Computed values

## Pb$_2$CdSnTe$_4$ [P4mm], -2.4% equibiaxial strain in (110)
r2SCAN results
mean atomic volume: 31 Å³ per atom